Calculated properties

compound  system  functional  remark  result
bare CoSi₂(111) slab whose topmost trilayer is Si–Co–Si  Cl atom (bonded to Si and Co of the surface) of reacted ZrCl4 (split into Cl3Zr (on Co and Si) and Cl (on Co and Si)), coverage 0.91 per nm²  r²SCAN+rVV10  other products may be lower  interatomic distance of the Cl-Si bond (adsorbate to substrate) 2.16 Å; interatomic distance of the Cl-Co bond (adsorbate to substrate) 2.42 Å; z coordinate relative to the highest non-hydrogen atom of the slab without adsorbate 1.6 Å
silicon  substitutional selenium neighboring a chlorine interstitial defect, charge +1, Cs symmetry  PBEsol at r²SCAN's lattice  -  defect bond length d_Cl-Si from a single-k-point calculation in the 64-site supercell 2.091 Å